First-principles data

Q: What does r2SCAN give for Cl substitution for Si at the (114)[11̄0] symmetric tilt GB in C11b-type WSi₂ (on a Si site at a distance of 1.9 Å from the grain boundary plane, 1 solute atom per 0.82 nm² of boundary) (remark: not checked against measurements)?
A: The E_seg vs. substitutional solute in bulk WSi₂ (E_seg < 0: segregation favored) is -1.13 eV.